When the etch step (*Si)3SiBr + F(g) → Si-F-Si, with the radical bridging the two atoms whose bond has parted (F• breaking the Si-Si back bond) on Br-terminated Si(111) with one Br per top-layer Si atom (1.15 nm² supercell) is calculated with r2SCAN+rVV10 (remark: its electronic state is in doubt), the zero-point correction to ΔE<sub>r</sub>, infinitely separated reactants to product is 0.06 eV.
We ran r2SCAN+rVV10 on the etch step (*N)2SiF2 + HF(g) → (*N)SiF3 + *NH (HF breaking the Si-N back bond, with a neighbouring group of the surface as the proton's relay; once the site has reacted with 1 HF) on a-Si<sub>3</sub>N<sub>4</sub> with 4.3 NH<sub>2</sub>/nm² and 4.3 NH/nm² (attack on the 1.73 Å bond of the Si with pre-reaction bonds to F (1.59, 1.61 Å) and N (1.73, 1.75 Å), in a cell of 1.16 nm²) (remark: its edge-sharing tetrahedra may be unusually reactive; one patch of a glass that a learned potential made; one site of one small amorphous model; the surface is metastable, as it has a lower form) and found that its zero-point term in the energy of reaction, referenced to the separated reactants is 0.13 eV.
When the etch step *TiCl2 + HF(g) → *TiCl2-F + H (on 1 O), where F is shared with Ti (HF splitting its H-F bond) on chlorinated rutile TiO<sub>2</sub>(110) surface with 2.6 terminal and 2.6 bridging Cl atoms per nm² (initial-state bond distances from one Ti at the site: 1.83, 1.84, 1.96 and 2.01 Å to O, 2.47 and 2.50 Å to Cl, surface cell of 1.15 nm²) is calculated with r2SCAN+rVV10 (remark: includes the strain of a crowded layer; other bonds change too; sensitive to the slab's thickness; the product isn't quite the equation's), the zero-point correction to ΔE<sub>r</sub>, infinitely separated reactants to product is 0.14 eV.
When the etch step *Al + *NH + HCl(g) + H2O(g) → *Al-Cl + *NH-H + H2O(g) (HCl splitting its H-Cl bond over Al and NH, with H2O as the proton's relay) on AlN(10-10), with one NH2 on each top Al and one H on each top N (0.93 nm² cell) is calculated with r2SCAN+rVV10, the zero-point energy correction to the reaction energy from separated reactants to separated products is 0.17 eV.
We ran r2SCAN+rVV10 on the reaction Sr-O + HCl → Sr-Cl + H-O of one molecule with one Sr-O bond in SrTiO<sub>3</sub> with an amorphous structure (at one 2.44 Å Sr–O bond chosen for a low-energy product, with the attacked Sr bonded to 7 O and the leaving O bonded to 1 Ti and 3 Sr at 100°, 105° and 111° to the bond) (remark: a learned potential made the glass; other bonds change too; the molecule splits at another bond first; the attacked bond doesn't fully break) and found that its ΔE<sub>ZPE</sub> for the reaction (starting from the free gas and the empty glass) is 0.15 eV.
When the reaction Si-O + HBr → Si-Br + H-O of one molecule with one Si-O bond in Hf<sub>2</sub>Si<sub>2</sub>O<sub>5</sub>N<sub>2</sub> with an amorphous structure (for a typical Si–O bond of 1.68 Å, with 2 O and 2 N neighbors on the attacked Si and 1 Si and 2 Hf on the leaving O, whose other bonds make angles of 92° and 127° with this bond) is calculated with r2SCAN+rVV10 (remark: a learned potential made the glass; other bonds change too; the molecule falls apart with no barrier; the attacked bond doesn't fully break), the ΔE<sub>ZPE</sub> for the reaction (starting from the free gas and the empty glass) is 0.15 eV.
We ran r2SCAN+rVV10 on the reaction Sn-O + NH3 → Sn-NH2 + H-O of one molecule with one Sn-O bond in ZnSnO<sub>3</sub> with an amorphous structure (at one typical 2.06 Å bond of the attacked SnO6 unit, leaving-group O attached to 2 Zn and 2 Sn, its other bonds at 91°, 98° and 104° to this one) (remark: a learned potential made the glass; other bonds change too; the attacked bond doesn't fully break; includes a lasting rearrangement of the glass) and found that its ΔE<sub>ZPE</sub> for the reaction (starting from the free gas and the empty glass) is 0.15 eV.
When the reaction Zr-O + HBr → Zr-Br + H-O of one molecule with one Zr-O bond in Zr<sub>2</sub>Al<sub>2</sub>O<sub>7</sub> with an amorphous structure (one Zr–O bond (2.15 Å, chosen for a low saddle-point energy), Zr under attack 7-fold coordinated by O, leaving O shared by 2 Al and 1 Zr at 103° and 129° to the bond) is calculated with r2SCAN+rVV10 (remark: a learned potential made the glass; other bonds change too; the molecule splits at another bond first; the attacked bond doesn't fully break), the ΔE<sub>ZPE</sub> for the reaction (starting from the free gas and the empty glass) is 0.18 eV.